Q: What does DD-PBE0 + transition-state theory with r2SCAN prefactors give for O interstitial in amorphous InGaZnO4 (cooling rate 3 K/ps) (mean over sites) (remark: a learned potential made the glass; not checked against measurements; it may sooner change its charge at most sites; a lower hop is often missed)?
A: The log₁₀ of the minimum-barrier O–O bond-hopping rate to another pair of O (per s), charge 0, at 100 °C is -5.4, the log₁₀ of the minimum-barrier O–O bond-hopping rate to another pair of O (per s), charge 0, at 250 °C is -0.1 and the log₁₀ of the minimum-barrier O–O bond-hopping rate to another pair of O (per s), charge 0, at 400 °C is 2.9.